Calculated properties

gamma-iron orthosilicate, ion: H, by: interstitial, directions: 3 / a learned potential (on structures that it relaxed and DFT didn't) / energy barrier for interstitial hydrogen migration in three dimensions from a machine-learned interatomic potential: 0.17 eV
CrO5P [P4/n], ion: H, by: interstitial, directions: 3 / a learned potential (on structures that it relaxed and DFT didn't) / energy barrier for interstitial hydrogen migration in three dimensions from a machine-learned interatomic potential: 0.22 eV
MnCaO4 [I41/amd], ion: H, by: interstitial, directions: 3 / a learned potential (on structures that it relaxed and DFT didn't) / energy barrier for interstitial hydrogen migration in three dimensions from a machine-learned interatomic potential: 0.49 eV
FeMg3O4 [Pm-3m], ion: H, by: interstitial, directions: 3 / a learned potential (on structures that it relaxed and DFT didn't) / energy barrier for interstitial hydrogen migration in three dimensions from a machine-learned interatomic potential: 0.39 eV
Mn2CaSrO6 [Pmn21], ion: H, by: interstitial, directions: 3 / a learned potential (on structures that it relaxed and DFT didn't) / energy barrier for interstitial hydrogen migration in three dimensions from a machine-learned interatomic potential: 0.61 eV
La2FeAlO6 [R-3], ion: H, by: interstitial, directions: 3 / a learned potential (on structures that it relaxed and DFT didn't) / energy barrier for interstitial hydrogen migration in three dimensions from a machine-learned interatomic potential: 0.34 eV
Ba2In2O5 [Pbam], ion: H, by: interstitial, directions: 3 / a learned potential (on structures that it relaxed and DFT didn't) / energy barrier for interstitial hydrogen migration in three dimensions from a machine-learned interatomic potential: 0.95 eV